Simulation summary

gas-phase reaction SnH3(NMe2) → SnH4 + MeN=CH2 | PBE0-D3(BJ) | transition-state imaginary wavenumber (magnitude) 1010 cm⁻¹ | length of the C-H bond being cleaved at the first-order saddle point 1.459 Å | length of the Sn-N bond being cleaved at the first-order saddle point 2.397 Å | dTS(Sn-H), forming bond 1.941 Å